Computed values

Task: estimate the MVS result for a neutral Cu vacancy in Ga₂CuSc₂ (C2/m, no. 12) (30-atom cell).
Answer: electronic density of states near the Fermi level (within about 0.4 eV) 0.568 states/eV per atom

Q: What does PET-OMat-S (machine-learned potential) give for Ag₂GeS₂Te (Cmc2₁, no. 36)?
A: The atomic volume is 25.8 A^3/atom.

Q: What does GGA-PBEsol give for the (110) surface of ZnPdRhY (F4̄3m, no. 216) (6.8 Å film)?
A: The surface energy σ is 1.28 J m-2.

Q: What does PET-OMat-S+D3(BJ) (machine-learned potential) give for Re2SSe2Te (P-1)?
A: The wavenumber of the lowest-lying optical phonon at the Brillouin zone centre (negative if imaginary) is 106.2 cm^-1.

Q: What does r2SCAN meta-GGA give for Cu substituting for Fe in FeMn₃P₂ (Pm, no. 6) (1 in 4) (remark: doubtful)?
A: The energy of substitution is 0.57 eV.

Task: estimate the GGA-PBEsol result for In₂Pd₄YCa (P6̄m2, no. 187).
Answer: electronic density of states near the Fermi level (within about 0.4 eV) 0.500 states/eV per atom

Task: estimate the r2SCAN meta-GGA result for the (001) surface of ordered In₀.₅Ga₀.₅S (C2/c, no. 15) (11.9 Å film).
Answer: CBM depth below vacuum 3.66 eV

Task: estimate the PET-OMat-S (machine-learned potential) result for the (001) surface of NaCl-type yttrium monoantimonide (15.3 Å film).
Answer: surface energy σ 0.52 J m-2